First-principles data

[r2SCAN on HSE06 geometries] diamond cubic Si [Fd-3m], Cd on Si's site, charge +1, spin 3/2, about Td symmetry, nucleus: Si with 4 Si at 2.35 Å, 7.72 Å from the atom with the most spin, mean of 12 alike (remark: the isotropic part lacks core polarization): isotropic ²⁹Si hyperfine coupling a = -2.22 MHz, axial ²⁹Si hyperfine coupling b (A∥ = a + 2b) = -0.81 MHz